Computed values

[ωB97M-V//ωB97X-D3(BJ)] the gas-phase protolysis Ru(C2H5)Cp(CO)2 + HBr → RuCpBr(CO)2 + C2H6: Eckart tunneling correction factor for the highest transition state at 100 °C = 2.9, Eckart tunneling correction factor for the highest transition state at 200 °C = 1.9, Eckart tunneling correction factor for the highest transition state at 300 °C = 1.5, Eckart tunneling correction factor for the highest transition state at 400 °C = 1.3
[ωB97M-V//ωB97X-D3(BJ)] the gas-phase abstraction Ga(C2H5)3 + O → Ga(CH3CH)(C2H5)2 + OH: Eckart tunneling correction factor for the highest transition state at 100 °C = 1, Eckart tunneling correction factor for the highest transition state at 200 °C = 1, Eckart tunneling correction factor for the highest transition state at 300 °C = 1, Eckart tunneling correction factor for the highest transition state at 400 °C = 1